r²SCAN gives an antimony interstitial in cobalt disilicide (Fm-3m, no. 225) (remark: not checked against measurements; a lower, disordered structure isn't counted; it pushes an atom of Co off its site) a solution energy (against bulk Sb) of 3.81 eV.
r²SCAN gives a single interstitial Be atom in a-Ti35Al15N50 (relaxation started from the biggest holes in the network, averaged over sites) (remark: not checked against measurements; a learned potential made the glass; the glass settled further at some sites) a solution energy (against bulk Be) of 0.02 eV.
RPBE on rescaled r2SCAN geometries gives P bound to the Si vacancy in rhodium silicide (Pnma, no. 62) (P with 6 Rh and 2 Si neighbors, including Si vacancy formation, chemical potentials from gaseous P2 for P and the pure element for Si) (remark: not checked against measurements) a solution energy (without zero-point energy) of -0.39 eV and a solution energy (with zero-point energy from r2SCAN) of -0.36 eV.
r²SCAN gives tantalum on the silicon site in dinickel silicide (Pnma, no. 62) (remark: not checked against measurements) a solution energy (against bulk Ta and bulk Si) of 1.66 eV.
r2SCAN on r2SCAN+rVV10 geometries predicts that one triplet O2 molecule in amorphous Hf2Si2O5N2 (at one cell's lowest site, centred 2.42 Å from the nearest atom of the undisturbed glass, closest contact O to Hf 2.28 Å) (remark: not checked against measurements; a learned potential made the glass; the search can miss sites where the gas takes an electron or reacts; the gas is partly an ion, which semilocal DFT favours; some of the gas's spin passes to the glass) has a solution energy (from the free gas, negative if bound) of -0.19 eV.
r2SCAN on r2SCAN+rVV10 geometries gives one triplet O2 molecule in ZrSiO4 in the amorphous state (most stable site in a single supercell, center 2.52 Å from the nearest unperturbed host atom, shortest guest–host distance d(O–O) = 2.63 Å) (remark: not checked against measurements; a learned potential made the glass; bonds of the glass change; the search can miss sites where the gas takes an electron or reacts) a solution energy (from the free gas, negative if bound) of 0.33 eV.
PBEsol on r2SCAN geometries predicts that a single interstitial Mn atom in a-InGaZnO4 (q = +4, midgap Fermi level, mean over the most stable site in each supercell) (remark: not checked against measurements; a learned potential made the glass) has a solution energy (against bulk Mn) of -3.45 eV and a solution energy (against a free Mn atom) of -8.00 eV.
optB86b-vdW on r2SCAN geometries predicts that tantalum on the aluminum site in OsAl (Pm-3m, no. 221) (remark: not checked against measurements) has a solution energy (against bulk Ta and bulk Al) of -0.63 eV.